harmonic transition-state theory on optB88-vdW//rev-vdW-DF2 run on Mo((CH₃)₃CN)* → Mo* + (CH₃)₃CN* on Mo(321) (remark: the same calculation in rev-vdW-DF2 missed its lab check on barriers) finished: log10(kf/s⁻¹) at 200 °C = 6.2, log10(kf/s⁻¹) at 300 °C = 7.3, log10(kf/s⁻¹) at 400 °C = 8.2, log10 of the reverse reaction rate per site in s⁻¹ at unit coverages and 300 °C = 8.0